{"formula": "Ru (0001), bare", "case": "reaction Et2S → C2H5S* + C2H5* (Et2S = diethyl sulfide), supercell area of 1.01 nm²", "xc": "r2SCAN+rVV10", "Bader charge of the reacting Ru atom at the transition state [e]": 0.09, "Bader charge of the reacting S atom at the transition state [e]": -0.25, "Bader charge of the reacting C atom at the transition state [e]": -0.16}